DFT results

Compound & Theory & Remark & Reaction threshold energy from thermochemistry at 0 K [eV] \\
\hline
the gas-phase dissociative electron attachment e⁻ + YH2(OH) → YH2⁻ + OH & CCSD(T)//ωB97X-D3(BJ) & not checked against measurements; spin-contaminated & 4.68 \\